DFT results

## rhombohedral InLiS2 [R-3m, No. 166]
PBEsol+D3 results
remark: doubtful
hole mass (harmonic mean over directions): 0.671 m_e

## tetragonal VTiN [P4/nmm, No. 129]
DFT-PBEsol results
resistivity times mean free path, ρλ (in the basal plane): 9.370 10⁻¹⁶ Ω m²
resistivity times mean free path, ρλ (along c): 17.63 10⁻¹⁶ Ω m²
Poisson's ratio (Hill average): 0.264
longitudinal speed of sound in a polycrystal: 8.587 km/s
transverse speed of sound in a polycrystal: 4.865 km/s
elastic Debye temperature: 729.2 K